Simulation summary

crystal & system & method & remark & slab LUMO energy vs. vacuum after reaction, with any gas-phase product removed [eV] \\
\hline
unterminated a-Al$_2$O$_3$ slab & etch step *Al + *OH + HBr(g) → *Al-Br + H2O(g) (HBr turning OH into H2O; once the site has reacted with 1 HBr), at a site with one Al that starts bonded to O at 1.78, O at 1.78, O at 1.86, O at 1.89 and O at 1.90 Å, 1.11 nm² cell & HSE06-D3(BJ)//r2SCAN+rVV10 & one patch of a glass that a learned potential made & -3.07 \\